First-principles data

At the hybrid DFT (HSE06) level, O_i near the a-HfO2/a-InGaZn4O7 interface (4.0 Å into the amorphous InGaZn4O7 from interface 2, bonded to 1 O at charge +2, bonded to 4 Zn at charge -2) (remark: one site in one model; this method missed its lab check) shows an isotropic part of the 17O hyperfine tensor at the atom with the largest spin, charge state -1 of -43.8 MHz.